DFT results

## Sr2Ta2O7 (Cmcm, no. 63)
HSE06 results
computed band gap: 4.5 eV
measured: band gap 4.6 eV (powder)

## Si3As4 (P-43m, no. 215)
r²SCANh results
computed band gap: 1.1 eV